Computed values

At the non-SCC DFTB (tight binding) level, β-Si3N4 (P63/m) (relaxed from P63) shows an energy relative to the I-43d phase of -18.68 meV per atom.